Simulation summary

With DFT-HSE06, we obtain for RbScZnBrCl5 (P1) a mean distance from Cl to its 2 nearest neighbours of 2.490 Å.
Calculations on Zn3AsBr2Cl (Pm) with DFT-r2SCAN yield a mean distance from Cl to its 2 nearest neighbours of 2.299 Å and a mean distance from Br to its 2 nearest neighbours of 2.582 Å.
With DFT-HSE06, we obtain for CsLiSnBr4Cl2 (C2) a mean distance from Cl to its 2 nearest neighbours of 2.504 Å and a mean distance from Br to its 2 nearest neighbours of 2.702 Å.
Calculations on RbCdSbBr2Cl4 (C2) with DFT-r2SCAN yield a mean distance from Cl to its 2 nearest neighbours of 2.654 Å and a mean distance from Br to its 2 nearest neighbours of 2.815 Å.
Calculations on LuAlCl6 (C2) with HSE06+D3 yield a mean distance from Cl to its 2 nearest neighbours of 2.464 Å.
With DFT-r2SCAN, we obtain for Ca2In2I3Cl3 (Cm) a mean distance from Cl to its 2 nearest neighbours of 2.766 Å and a mean distance from I to its 2 nearest neighbours of 3.134 Å.
Calculations on RbPbSbBr5Cl (P1) with DFT-HSE06 (remark: doubtful: the cells may differ in a second way, such as a distortion that only some of them made, so their differences needn't come from the stated change) yield a mean distance from Cl to its 2 nearest neighbours of 2.834 Å and a mean distance from Br to its 2 nearest neighbours of 2.945 Å.
With DFT-PBEsol, we obtain for RbGaGeBrCl5 (P1) a mean distance from Cl to its 2 nearest neighbours of 2.524 Å.
With r2SCAN+D3(BJ), we obtain for ScBr2Cl (P1) a mean distance from Cl to its 2 nearest neighbours of 2.496 Å.
Calculations on Hf2S4BrCl3 (P1) with HSE06+D3 yield a mean distance from Cl to its 2 nearest neighbours of 2.575 Å.